DFT results

According to DD-PBE0 on HSE06 geometries, substitutional antimony neighboring substitutional gold in diamond cubic Si (charge +1, spin 1/2, about Cs symmetry, nucleus: Si with 3 Si at 2.31 to 2.40 Å and 1 Au at 2.41 Å, 4.02 Å from the atom with the most spin, mean of 2 alike) (remark: the ground state is unsure; the isotropic part lacks core polarization) has a Fermi-contact hyperfine coupling a for silicon-29 of -9.35 MHz and an anisotropic part b of the silicon-29 hyperfine interaction (where A∥ = a + 2b) of -6.00 MHz.
At the PBEsol on HSE06 geometries level, oxygen replacing carbon neighboring antisite carbon on the silicon sublattice in 4H-SiC (4H polytype, charge +1, spin 1/2, on the hexagonal site of C and the quasi-cubic site of Si, about Cs symmetry, nucleus: Si with 4 C at 1.87 to 1.91 Å, 2.67 Å from the atom with the most spin, mean of 2 alike) (remark: the isotropic part lacks core polarization) shows a Fermi-contact hyperfine coupling a for silicon-29 of -66.3 MHz and an anisotropic part b of the silicon-29 hyperfine interaction (where A∥ = a + 2b) of -3.96 MHz.
According to PBEsol on HSE06 geometries, titanium replacing hafnium neighboring boron replacing silicon in zircon-type HfSiO₄ (charge 0, spin 1/2, about Cs symmetry, nucleus: Si with 4 O at 1.61 to 1.63 Å, 3.87 Å from the atom with the most spin) (remark: a lower, rearranged state exists; the isotropic part lacks core polarization) has a Fermi-contact hyperfine coupling a for silicon-29 of 1.40 MHz and an anisotropic part b of the silicon-29 hyperfine interaction (where A∥ = a + 2b) of -0.21 MHz.
According to DD-PBE0 on HSE06 geometries, sulfur replacing oxygen neighboring hafnium replacing silicon in α-quartz SiO₂ (charge +1, spin 1/2, about C1 symmetry, nucleus: Si with 3 O at 1.60 Å and 1 S at 2.13 Å, 2.13 Å from the atom with the most spin) (remark: the isotropic part lacks core polarization) has a Fermi-contact hyperfine coupling a for silicon-29 of 27.5 MHz and an anisotropic part b of the silicon-29 hyperfine interaction (where A∥ = a + 2b) of 0.60 MHz.